Simulation summary

r²SCAN+rVV10 run on BrCl2F3Rb6 (No. 12) finished: quadrupole coupling size (Cl) = 3.16 MHz, highest NQR line (Cl) = 1.58 MHz
r2SCAN run on GaIn3 (No. 225) finished: nearest neighbours (In–Ga) = 3.17 Å, nearest neighbours (In–In) = 3.17 Å
r2SCAN run on BiHfZr (No. 62) finished: plasma frequency = 2.77 eV, rms Fermi velocity = 3.51 ×10⁵ m/s, resistivity times mean free path = 23.7 ×10⁻¹⁶ Ω m², lowest plasma frequency = 2.34 eV, highest plasma frequency = 3.22 eV, resistivity times mean free path along best axis = 17.9 ×10⁻¹⁶ Ω m²
r²SCAN+rVV10 run on Co5PtSe12 (No. 12) finished: states at the Fermi level per eV per atom of its element (Co 3d) = 0.73, states at the Fermi level per eV per atom of its element (Pt 5d) = 0.13, states at the Fermi level per eV per atom of its element (Se 4p) = 0.50
r2SCAN run on Al5BaCuPd (No. 44) finished: electrons per atom (filled shells, Ba 5p) = 5.9, band centre from the Fermi level (filled shells, Ba 5p) = -13.32 eV, electrons per atom (filled shells, Pd 4d) = 9.3, band centre from the Fermi level (filled shells, Pd 4d) = -4.32 eV, electrons per atom (filled shells, Cu 3d) = 9.7, band centre from the Fermi level (filled shells, Cu 3d) = -3.99 eV
r2SCAN run on Co2PtSe4 (No. 227) finished: field gradient Vzz (Co) = -1.77 ×10²¹ V/m², field gradient's asymmetry (Co) = 0.00, quadrupole coupling size (Co) = 18.0 MHz, highest NQR line (Co) = 3.86 MHz, field gradient Vzz (Pt) = 0.00 ×10²¹ V/m², field gradient Vzz (Se) = 10.1 ×10²¹ V/m²
r2SCAN run on Nb5Se8 (P63/mmc) finished: mean Bader basin volume (Nb) = 14.6 Å³, mean Bader basin volume (Se) = 25.7 Å³
r²SCAN+rVV10 shifted to the HSE06 gap run on C8H10O4 (No. 2) finished: refractive index at 589 nm (at 20° from c) = 1.49, refractive index at 589 nm (nearly perpendicular to the ac plane) = 1.69, refractive index at 589 nm (at 36° from a) = 2.29
r2SCAN run on IrNiP2Sr (No. 119) finished: states at the Fermi level per eV per atom of its element (Sr 4d) = 0.40, states at the Fermi level per eV per atom of its element (Ni 3d) = 0.82, states at the Fermi level per eV per atom of its element (Ir 5d) = 0.67, states at the Fermi level per eV per atom of its element (P 3p) = 0.40
r²SCAN+U+rVV10 shifted to the HSE06 gap run on Br8Ca3V (No. 166) finished: onset of direct absorption at 1 per μm = 5.07 eV, theoretical onset above band gap = 0.90 eV, onset of direct absorption at 10 per μm = 6.08 eV, direct absorption at 589 nm = 0.00 per μm, efficiency of an ideal solar cell 0.5 μm thick by direct absorption = 0.0 %
r2SCAN run on ScPdZn11 (C2/m) finished: mean Bader charge (Sc) = 1.55 e, mean Bader charge (Pd) = -0.87 e, mean Bader charge (Zn) = -0.06 e
r2SCAN run on CoPd4Pt3 (C2/m) finished: states at Fermi level with spin-orbit coupling = 1.07 per eV per atom